First-principles data

At the r²SCAN-L level, Mo$_{3}$NiW$_{2}$ (Pmmm) shows a density of states within about 0.2 eV of the Fermi energy of 1.047 states/eV per atom.

According to r²SCAN+rVV10, Ir$_{2}$Ta$_{3}$V (Fmm2) has a density of states within about 0.2 eV of the Fermi energy of 0.854 states/eV per atom.

According to r2SCAN meta-GGA, Cr2Co3 (I4/mmm) (at 20 GPa) has a density of states within about 0.2 eV of the Fermi energy of 1.010 states/eV per atom and a maximum local spin moment of 1.340 μ_B.

According to HSE06+D3(BJ), GaSTeTl (P3m1) (ε$_{biax}$ = +1% in the (0001) plane) has a density of states within about 0.2 eV of the Fermi energy of 0.043 states/eV per atom.

According to SCAN, Pt$_{4}$W (I4/m) has a density of states within about 0.2 eV of the Fermi energy of 0.859 states/eV per atom.

According to HSE06 hybrid DFT, dizirconium silicide (Zr$_{2}$Si) (I4/mcm) (+1.5% axial strain along [001] at fixed cross-section) has a density of states within about 0.2 eV of the Fermi energy of 0.291 states/eV per atom.

According to MS2, C$_{3}$Ti$_{2}$Zr (Immm) has a density of states within about 0.2 eV of the Fermi energy of 0.138 states/eV per atom.

According to DFT (PBEsol), AlRh$_{4}$Ti$_{5}$ (P4/mmm) has a density of states within about 0.2 eV of the Fermi energy of 1.174 states/eV per atom, an elastic stiffness coefficient c$_{11}$ of 167.3 GPa, an elastic stiffness coefficient c$_{12}$ of 222.5 GPa, an elastic stiffness coefficient c$_{13}$ of 158.6 GPa, an elastic stiffness coefficient c$_{33}$ of 225.3 GPa and an elastic stiffness coefficient c$_{44}$ of 60.43 GPa.

According to HSE06+D3(BJ), Hf$_{2}$S$_{3}$Te (P3m1) (keeping the Pt$_{2}$S$_{3}$Te lattice) (remark: doubtful: it relaxed to a cell whose proportions differ from the given one's by over 8%) has a density of states within about 0.2 eV of the Fermi energy of 0.156 states/eV per atom.

At the HSE06 hybrid DFT level, AgGd$_{2}$Zn (P4/mmm) shows a density of states within about 0.2 eV of the Fermi energy of 0.554 states/eV per atom, a spin polarization near the Fermi level of 14.32 % and a maximum local spin moment of 7.347 μ_B.

According to MS-PBEl, HgSiSe (P3m1) (at 1 GPa) has a density of states within about 0.2 eV of the Fermi energy of 0.288 states/eV per atom and an average Fermi velocity of 7.679 10⁵ m/s.

According to DFT (PBEsol), AgCu2Bi4 (R-3m) has a density of states within about 0.2 eV of the Fermi energy of 0.442 states/eV per atom, a Voigt–Reuss–Hill shear modulus of 14.10 GPa, a polycrystalline Young's modulus (Hill) of 39.77 GPa, an elastic stiffness coefficient c$_{11}$ of 93.55 GPa, an elastic stiffness coefficient c$_{12}$ of 63.41 GPa and an elastic stiffness coefficient c$_{13}$ of 66.18 GPa.

At the DFT-LDA level, Au$_{4}$Cu$_{3}$Hg (I4/mmm) (keeping the Au$_{4}$Cu$_{3}$Zn lattice) shows a density of states within about 0.2 eV of the Fermi energy of 0.285 states/eV per atom.

At the SOGGA level, Sc4AsS3 (I4/mmm) shows a density of states within about 0.2 eV of the Fermi energy of 0.479 states/eV per atom.

According to vdW-DF2, BrCl$_{5}$In$_{2}$V (I4mm) has a density of states within about 0.2 eV of the Fermi energy of 0.609 states/eV per atom, a spin polarization near the Fermi level of 99.19 % and a maximum local spin moment of 1.244 μ_B.

At the DFT (PBEsol) level, Pd$_{2}$PtV$_{3}$ (P4/mmm) (+2.4% strain applied along the [110] axis) shows a density of states within about 0.2 eV of the Fermi energy of 0.877 states/eV per atom, a strain energy E$_{s}$ of 4.562 meV atom⁻¹ and a tension-positive uniaxial stress of 4.403 GPa.